Compound  System  Method  Mean Z* of Zr [e]  Mean Z* of O [e]  Mean Z* of S [e]
monoclinic (P21/c) ZrO2 with S on 1.56% of the anion sites  stress-free, Zr32O63S cell  r2SCAN+rVV10  5.31  -2.67  -2.00